First-principles data

formula	symmetry	method	magnetic moment per atom [Bohr magnetons per atom]
Ru7GaSi5P	No. 19	r²SCAN	0.00
Na2BaZrS4	No. 122	r²SCAN	0.00
TaNiGe	No. 62	r²SCAN	0.00
LiCl	No. 194	r²SCAN	0.00
BaZn2Cl6	No. 3	r²SCAN+rVV10	0.00
ScTaGeH	No. 139	PBEsol	0.00
Zn2Ti3O8	R-3m	r²SCAN	0.00
NaAgBi	No. 194	r²SCAN	0.00
Zn3AsCl3	P-3m1	r²SCAN+rVV10	0.00
CaN2	Immm	r²SCAN	0.00
NbSe2Cl2	P-1	vdW-DF-cx	0.00
LaPt2CdIn	No. 119	PBEsol	0.00
SrTh2N2F4	No. 164	r²SCAN	0.00
Cd3SCl4	No. 156	r²SCAN+D4	0.00
CaIr2Al	No. 166	r²SCAN	0.00
PbIn2Te4	No. 82	r²SCAN	0.00